Simulation summary

Q: What does WC give for LuSbO4 (P21/c, no. 14)?
A: The calculated bandgap is 2.57 eV.

Q: What does r²SCAN give for Ru8Si (I4/mmm) (+1.2% uniaxial strain along [110])?
A: The D(E) averaged from about 0.2 eV below to about 0.2 eV above E_F is 0.894 states/eV per atom, the E_strained − E_unstrained is 1.921 meV atom⁻¹ and the uniaxial stress σ (positive in tension) is 3.731 GPa.

Q: What does PET-OMat-S (machine-learned potential) give for Mn8CrVHf6 (I4/mmm, no. 139) (at the lattice parameters of Ti6VCrMn8)?
A: The compression modulus is 289 GPa.

Task: estimate the PET-OMat-S (machine-learned potential) result for Ta5Zr3N6 (C2/m, no. 12).
Answer: ΔE_f -1.13 eV atom⁻¹

Task: estimate the HSE06 result for Ni3Te4 (R-3m) (at 15 GPa).
Answer: calculated bandgap 0.00 eV

Task: estimate the PET-MAD-S 1.6 (machine-learned potential) result for MoPtO4 (P21212, no. 18).
Answer: volume 11.1 Å³ per atom

Q: What does vdW-DF-cx give for NiCoCl6 (P-31m, no. 162)?
A: The ΔE_f is -0.91 eV atom⁻¹.

Q: What does PBEsol give for Hf3Pt2NiAl3 (P-62m)?
A: The ΔE_f is -0.90 eV atom⁻¹.